Calculations on NiZnC4N4 in P42/mcm (at 3 GPa) with GGA-PBEsol yield a V/N of 16.1 Å³ per atom.

With r²SCAN, we obtain for hexagonal LuIn3C3 in P6_3/mmc a V/N of 16.0 Å³ per atom.

Calculations on C12H6N2O2S in P21/c with DFT-LDA yield a calculated minimum direct energy gap of 2.314 eV.

Calculations on cubic RuIr7 in Fm-3m with vdW-DF3-opt1 yield a density of states within about 0.2 eV of the Fermi energy of 0.976 states/eV per atom.

Calculations on LaCoO3 in P4/mbm with r²SCAN (remark: doubtful) yield a total magnetic moment per atom of 0.00 μB per atom. In the lab, LaCoO3 (perovskite, pseudocubic) shows a saturation moment per atom of 0.7 μB (10 K, per Co, at 25 kOe in plane; epitaxial film, tensile-strained on SrTiO3/Si(100), SQUID magnetometry).

Calculations on rhombohedral Cu3VSe2Te2 in R3m with SCAN+rVV10 (remark: doubtful: it includes the strain energy of another functional's geometry) yield a ΔEf of -0.37 eV atom⁻¹.

With PET-MAD-S 1.6 (machine-learned potential), we obtain for Pb2SnSiAs4 in I-4 a V/N of 28.0 Å³ per atom.

Calculations on rhombohedral Cd2Zn3S2Te3 in R3m (+2% biaxial strain in the (0001) plane) with r²SCAN yield a V/N of 28.0 Å³ per atom.

Calculations on rhombohedral Ir3Co4 in R3m (-2% uniaxial strain along [1-100]) with PET-OMat-S (machine-learned potential) yield a V/N of 12.6 Å³ per atom.

With r²SCAN, we obtain for orthorhombic KNaNb2O6 in Amm2 a ΔEf of -2.80 eV atom⁻¹.

Calculations on TiHf2VO8 in C222 with HSE yield a largest on-site spin moment of 0.875 μB.

With GGA-PBEsol, we obtain for tetragonal CaAg2S2 in I4_1/amd a V/N of 20.8 Å³ per atom.

With BEEF-vdW, we obtain for chalcopyrite ZnSnSb2 (+1.5% uniaxial strain along [100]) an E_strained − E_unstrained of 0.838 meV per atom and an applied uniaxial stress (σ > 0 for tension) of 0.572 GPa.

With GGA-PBEsol, we obtain for triclinic MgCu2SiSSe3 in P1 (P1 order with 50% unlike pairs) a longitudinal sound velocity vl (polycrystalline) of 4.804 km s⁻¹, a transverse sound velocity vt of the polycrystalline aggregate of 2.360 km s⁻¹ and a ΘD (elastic) of 287.4 K.

With DD-RSH-CAM, we obtain for orthorhombic CO2 in Pnma a calculated band-gap energy of 12.35 eV.

Calculations on triclinic C14H12N2O4 in P-1 (-1.6% biaxial strain in the (001) plane) with HSE06+D3 yield a largest O–ligand distance in the first coordination shell of 1.227 Å and a (001) out-of-plane strain of 2.680 %.